Simulation summary

Compound  Space group  System  Method  Remark  EA [eV]  expt.
Mo2PrTlO8 (112)  #126  outermost layer O, subsurface O and O, from the bulk band edges  HSE06  4f levels left out  3.03  -
BiCsGeS4 (001)  #14  outermost layer Cs, subsurface S, from the bulk band edges  r²SCAN+rVV10  -  1.88  -
C8H6Br2CdN4 (110)  #63  outermost layer 2 Br (out of CNBr2), subsurface Cd, from the bulk band edges  HSE06  -  5.32  -
8H-zinc(II) sulfide (10-10)  #186  outermost layer Zn2S2, subsurface Zn3S3, from the bulk band edges  r2SCAN  -  3.83  ZnS (cubic, F-43m): electron affinity 3.9 eV (298 K)